Calculated properties

Crystal  Symmetry  System  Functional  Remark  Result
interstitial H close to the interfaces between SiO2 and both polar basal faces of 4H-SiC (model 3)  -  3.1 Å into the amorphous SiO2 from interface 1, the Si face, (0001), of 4H-SiC against SiO2, bonded to 1 O at charge +1, bonded to 1 Si at charge -1  TASK  one site in one model; shallow levels aren't counted; its rebonding leaves an atom further out short of a bond; the defect moves or rebonds away from this site; its depth differs with its charge  equilibrium defect charge at EF − EV = 0, referenced to the 4H-SiC valence band 1 e; stable defect charge in the n-type limit (EF = E_CBM) of 4H-SiC -1 e
otherwise H-covered Ge(001)-2×1  -  reaction P(SiH3)3(g) → P(SiH3)2* + SiH3* (dissociative adsorption) at the two atoms of one dimer (bare Ge and bare Ge), 2.56 nm² cell  rev-vdW-DF2//r2SCAN+rVV10  not checked against measurements  adsorption energy before reaction, E(adsorbed) − E(separated) -1.24 eV; E(product) − E(separated reactants) -1.74 eV
the aqueous cleavage of the Al-N bond of Al(OH)2(H2O)-NHAl(OH)2(H2O) (a cluster model of AlN) by acetic acid  -  3 further explicit waters, etchant at 1 mol/L, a path on which the metal first binds the new group  ωB97M-V/SMD//B3LYP-D4  this method missed its lab check; no saddle was found, so a constrained structure stands in for it; includes the metal's uptake of water; the metal may hold too few waters; forms with a further bridge, which can be much lower, were left out  ΔG‡(TS2) with respect to the separated reactants for Al–N bond scission at 25 °C 19.0 kJ mol⁻¹
freestanding (001)-oriented ZrO2 thin film 3 cation layers thick, cut from the ferroelectric orthorhombic Pca2_1 phase  -  polar axis c, bare  LDA on r2SCAN+rVV10 geometries  not checked against measurements  total energy of the corresponding bulk phase relative to the bulk m-phase (P21/c) 40.1 meV per cation
dangling bond of O3≡Si• type near the SiO2/Si0.75Ge0.25(110) interface (Si0.75Ge0.25 strained to Si)  -  4.3 Å into the amorphous SiO2 from interface 2, total charge 0, reaction: Si-H → bare Si + H on a nearby anion  DFT (r2SCAN)  one path at one site in one model; the same calculation in HSE06 missed its lab check  forward reaction barrier 3.75 eV
Ni2Si  Pnma  free-standing 1.75 nm thick (001) film, 30 atomic layers, both faces Ni-terminated and cut 0.64 Å above the next Si layer  DFT (r2SCAN)  not checked against measurements  energy ΔE above the bulk crystalline phase (T = 0 K) 0.168 eV atom⁻¹; (E − E_bulk)/A at 0 K (A the nominal surface area) 2.21 J m-2
the aqueous cleavage of the Si-H bond of SiH3-H by OH⁻ with N(CH3)4⁺  -  3 further explicit waters, etchant at 1 mol/L, its parts already together, associative path  PBE0-D3(BJ)/SMD//B3LYP-D4  this method missed its lab check; no saddle was found, so a constrained structure stands in for it  ΔG‡(TS2) with respect to the separated reactants for Si–H bond scission at 25 °C 45.5 kJ mol⁻¹
gaseous Ni(CO)3(thf)  -  name: tricarbonyl(tetrahydrofuran)nickel  binary-encounter-Bethe (BEB) theory on G0W0 levels//ωB97X-D3(BJ)  not checked against measurements  k_ion (Maxwellian electrons, kBT = 2 eV) 8.1e-16 m³/s; k_ion (Maxwellian electrons, kBT = 3 eV) 5.1e-15 m³/s; k_ion (Maxwellian electrons, kBT = 5 eV) 3e-14 m³/s; k_ion (Maxwellian electrons, kBT = 10 eV) 1.6e-13 m³/s
diamond cubic Si  -  complex formed by Ga at a substitutional site and a Cr interstitial (Ga_Si–Cr_i), in its lowest form at each charge  hybrid DFT (HSE06)  -  ΔE^f (q = 0, hydrostatic, ΔV/V0 = -1.5%) 105 meV; ΔE^f (q = 0, hydrostatic, ΔV/V0 = +1.5%) -102 meV; change in defect formation energy at -2% biaxial strain in the (001) plane, most favorable orientation, charge state 0 171 meV; change in defect formation energy at +2% biaxial strain in the (001) plane, most favorable orientation, charge state 0 -176 meV; formation energy at -1% strain under [110] uniaxial stress relative to the unstrained crystal, charge state 0, energetically most favourable orientation 37 meV; formation energy at +1% strain under [110] uniaxial stress relative to the unstrained crystal, charge state 0, energetically most favourable orientation -44 meV
cubic SrTiO3  Pm-3m  Re substituting for Sr (Re_Sr)  hybrid DFT (HSE06)  an unsure finite-size correction  photoluminescence linewidth at 300 K for recombination of a conduction-band electron with the defect in charge state +5 0.68 eV
homogeneous gas reaction in which GeH2Cl2 and SiH4 swap ligands to yield GeH3Cl and SiH3Cl  -  -  PW6B95-D3(BJ)//ωB97X-D3(BJ)  not checked against measurements  ΔH_rxn at 298 K -15.9 kJ mol⁻¹
HfZrO4  Pc  complex formed by La substituting for Zr and Ta substituting for Hf (La_Zr–Ta_Hf), polar orthorhombic phase, Hf and Zr in alternate (001) planes, charge -1, spin 1/2, about C1 symmetry, nucleus: O with 1 Ta at 2.14 Å, 2 Zr at 2.14 to 2.29 Å and 1 Hf at 2.20 Å, 2.14 Å from the atom with the most spin  hybrid DFT (HSE06)  -  ¹⁷O Fermi contact term 1.58 MHz; ¹⁷O dipolar hyperfine coupling T (A∥ = a_iso + 2T) -3.25 MHz; net unpaired spin inside the atomic Voronoi polyhedron 0.038 electrons; Np↑ − Np↓ in the atom's PAW sphere 0.005 electrons
a-In-Ga-O (cation ratio In:Ga = 1:5)  -  O atom (bonded to 3 Ga; 3.16 Å from the defect) (the higher in coupling of 2 such) at interstitial H (charge -1; as a hydroxyl; nearest metals Ga at 2.3 Å, Ga at 2.8 Å, Ga at 2.8 Å, Ga at 2.8 Å and Ga at 3.2 Å)  LAK on r2SCAN geometries  such values missed their lab check; a learned potential made the glass; the structure isn't a minimum in HSE06; metals trap two of the electrons, and in HSE06 such forms are almost never as stable as charge +1  electric quadrupole coupling constant C_Q of the O-17 nucleus 5.03 MHz
six-coordinated surface site of ScF3(100)  -  reaction Sc* + 3 F* + HI(g) → Sc vacancy + ScF2I(g) + HF(g) at a top Sc atom (originally bonded to 6 F), 1.62 nm² cell  RPBE//r2SCAN+rVV10  r2SCAN+rVV10 missed its lab check on which materials etch; includes a rearrangement of the surface; the vacancy's form may be peculiar to r2SCAN+rVV10  overall reaction energy per removed atom 4.40 eV
zincblende GaAs  -  complex formed by Zn substituting for Ga and a H interstitial (Zn_Ga–H_i), charge 0, C3v symmetry, local vibrational mode: the highest of 2, mainly a stretch of As-H  DFT (r2SCAN)  rough, as the stretch pulls hard on its neighbours  Δω_harm (H→D at the defect) -637.0 cm-1; harmonic isotopic frequency ratio ω_H/ωD (D substituted for the H atom of the defect) 1.407
(0001) face of beta-Si3N4 carrying 6.0 NH2 sites and 6.0 NH sites per nm²  -  band of the Si-N stretch of NH bonded to Mo and Si (mixed with the Si-N stretch of NH2 bonded to Si; Mo-N stretch of NH bonded to Mo and Si; one mode per cell) at the reacting site after the step N-H* + Mo(NtBu)2(NMe2)2 → N-Mo(NtBu)2(NMe2)* + HNMe2, 1.5 nm² cell  rev-vdW-DF2  such values missed their lab check in r2SCAN+rVV10; the product may have lower forms  harmonic normal-mode frequency 856 cm-1